Calculated properties

When a neutral Te vacancy (VTe) (site 7 of 7) in Pb₃CdSn₃Te₇ (No. 1) (28-atom cell, from the pure elements) is calculated with PET-OMAD-S (machine-learned potential), the E_f is 1.72 eV.
We ran DFT-PBEsol on Au incorporated on the Rh sublattice (AuRh) in IrRh₂Pt (No. 123) (1 in 16) and found that its substitution energy E_sub is 0.94 eV.
We ran PET-OMat-S (machine-learned potential) on La3Ga6SiGe5 (R3) and found that its transverse acoustic velocity vT in polycrystalline form is 2.400 km/s and its Debye temperature from elastic constants is 278.8 K.
When the (110) surface of Ba5Ag (P4/mmm) (8.8 Å film) is calculated with DFT-PBEsol, the average DOS within approximately ±0.2 eV of the Fermi level is 1.540 states/eV per atom.